{"compound": "SrRh2(SeO3)4", "space_group": "P2/m", "method": "HSE06", "calculated least direct gap [eV]": 3.32, "calculated band gap with spin-orbit coupling [eV]": 3.25}
{"compound": "Mg2In3Ga2", "space_group": "P-1, #2", "method": "r²SCAN", "elastic constant (C45) [GPa]": -3.9, "elastic constant (C46) [GPa]": -0.2, "elastic constant (C56) [GPa]": 2.8}
{"compound": "MgPt2Au", "space_group": "P4/mmm, #123", "method": "r²SCAN", "absorption of a small sphere in water (400 to 700 nm) [μm²/μm³]": 15, "absorption of a small sphere in water (700 to 1350 nm) [μm²/μm³]": 4.9}
{"compound": "Yb2CdSb2", "space_group": "Cmc21", "method": "r2SCAN+rVV10", "colour CIELAB (L*)": 68, "colour CIELAB (a*)": 0.00, "colour CIELAB (b*)": -10, "colour CIELAB (C*)": 10}
{"compound": "YbMgSi", "space_group": "Pnma, #62", "method": "r²SCAN", "states at the Fermi level [per eV per atom]": 0.74}
{"compound": "Na3InPa2Te6", "space_group": "C2/m, #12", "method": "r2SCAN+rVV10", "formation energy [eV per atom]": -1.0}
{"compound": "Ni2NbIn", "space_group": "Fm-3m, #225", "method": "r²SCAN", "permittivity at 633 nm (ε1)": 11, "permittivity at 633 nm (ε2)": 20}
{"compound": "CaAu8Zn2", "space_group": "C2/m, #12", "method": "r²SCAN", "plasma frequency [eV]": 5.28, "rms Fermi velocity [×10⁵ m/s]": 9.33, "resistivity times mean free path [×10⁻¹⁶ Ω m²]": 17.5, "lowest plasma frequency [eV]": 4.55, "highest plasma frequency [eV]": 6.05, "resistivity times mean free path along best axis [×10⁻¹⁶ Ω m²]": 14.2}
{"compound": "La2YAu2Zn2Si4", "space_group": "Immm, #71", "method": "r²SCAN", "states at the Fermi level [per eV per atom]": 0.37}
{"compound": "Ba2TmAg5S6", "space_group": "C2/m, #12", "method": "r²SCAN", "electron mass (along b) [m_e]": 0.33, "electron mass (at 9° from [10−1]) [m_e]": 0.55, "electron mass (at 21° from [101]) [m_e]": 1.3}
{"compound": "HfSiTe4", "space_group": "Cmc21", "method": "r2SCAN+rVV10 shifted to the HSE06 gap", "refractive index at long wavelengths": 3.57, "electronic permittivity": 12.8, "refractive index at 589 nm": 4.14, "birefringence at long wavelengths": 0.498, "birefringence at 589 nm": 0.534, "onset of direct absorption at 1 per μm [eV]": 1.29}
{"compound": "CuAu2Zn", "space_group": "I4/mmm, #139", "method": "r²SCAN", "states at the Fermi level per eV per atom of its element (Cu 3d)": 0.10, "states at the Fermi level per eV per atom of its element (Au 5d)": 0.067, "states at the Fermi level per eV per atom of its element (Zn 3d)": 0.006}